Task: estimate the ωB97M-V//PBE0-D3(BJ) result for gaseous RhF4.
Answer: energy of the broken-symmetry doublet relative to the quartet 58.8 kJ/mol

Q: What does ωB97M(2)//PBE0-D3(BJ) give for gaseous CoCl2(NH3)?
A: The energy of the broken-symmetry doublet relative to the quartet is 58.7 kJ mol⁻¹.

Task: estimate the r2SCAN-D4//PBE0-D3(BJ) result for gaseous VBr2.
Answer: energy of the broken-symmetry doublet relative to the quartet 78.8 kJ mol⁻¹

Q: What does ωB97M(2)//PBE0-D3(BJ) give for gaseous NbBr2?
A: The energy of the broken-symmetry doublet relative to the quartet is 59.1 kJ mol⁻¹.